Calculated properties

crystal & case & functional & remark & result \\
\hline
complex of hydrogen with silicon-site gold close to where SiO$_{2}$ meets (001)-oriented Si & 3.6 Å into the Si from interface 1 & HSE06 & one site in one model; one charge is only metastable; not checked against measurements & energy of the +1/0 charge transition level above the valence-band maximum of silicon -0.10 eV; energy of the -1/-2 charge transition level above the valence-band maximum of silicon 1.29 eV \\
H_i close to the Si(001)–HfO$_{2}$ boundary & 0.7 Å into the amorphous HfO2 from interface 1, the upper (001) face of Si against HfO2, bonded to 1 O at charge +1, bonded to 1 Hf + 1 Si at charge -1 & HISS & one site in one model; one charge is only metastable; its rebonding leaves an atom further out short of a bond; its depth differs with its charge; the same calculation in HSE06 missed its lab check & energy of the +1/0 charge transition level above the valence-band maximum of silicon 2.92 eV \\